crystal, space group, case, functional, remark, result
V7Ni, I4/mmm, -, WC, -, density of states within about 0.2 eV of the Fermi level 0.990 states/eV per atom
Zr2VCo2Cu, P2_1/m, -, TM, -, density of states within about 0.4 eV of the Fermi level 1.077 states/eV per atom
half-Heusler TiNiPb, -, -, PET-OMat-S+D3(BJ) (machine-learned potential), -, lowest optical phonon at the zone centre (negative if imaginary) 197.7 cm⁻¹
MgTiAg4, Cmmm, -1.5% uniaxial strain along [100], r2SCAN+SOC, -, density of states within about 0.2 eV of the Fermi level 0.426 states/eV per atom
Ga3B3As4P2, P3m1, -, hybrid DFT (HSE06), -, calculated smallest direct gap 0.862 eV
CoNiAs, P4/nmm, -, DFT (r2SCAN), -, volume 12.2 Å³ per atom
Ca2Zn4AlGa3, C222, on the lattice of Ca2Zn4AlSn3, DFT (r2SCAN), -, bulk modulus 26 GPa
CuZnO2, P3m1, +1% uniaxial strain along [1-100], DFT-PBEsol, -, density of states within about 0.2 eV of the Fermi level 0.675 states/eV per atom; mean Fermi velocity 2.168 10⁵ m/s; energy relative to the unstrained cell 0.259 meV/atom
C8H5FN4, P-1, at 3 GPa, DD-RSH-CAM, -, calculated smallest direct gap 5.021 eV
Cd3SSe2, P3m1, +1.2% uniaxial strain along [0001], SevenNet-l3i5+D3(BJ) (machine-learned potential), -, volume 27.7 Å³ per atom
Sc2IrCoGa4, Amm2, -1% biaxial strain in the (001) plane, BLYP, -, calculated band gap 0.00 eV
W2CoPt2Si4, P3m1, -, SevenNet-l3i5 (machine-learned potential), -, lowest optical phonon at the zone centre (negative if imaginary) 55.74 cm⁻¹
Sc3Cd2In, P4/mmm, "+2.4% biaxial strain in the (100) plane, other dimensions held", DFT (r2SCAN), -, "density of states within about 0.2 eV of the Fermi level 0.859 states/eV per atom; energy relative to the unstrained cell 10.79 meV/atom; mean in-plane stress, positive in tension 3.339 GPa"
NiPd3InSb, P3m1, -, SCAN, doubtful: it includes the strain energy of another functional's geometry, formation energy -0.32 eV per atom
CuZnS2, P3m1, -, PBEsol+DMFT, -, largest lasting moment of a d shell in the paramagnet 0.009 μB; largest instantaneous moment of a d shell 0.326 μB; mass enhancement of the quasiparticles 1.002
HfSn2O6, P-31m, -, MACE-MPA-0 (machine-learned potential), -, formation energy -2.35 eV per atom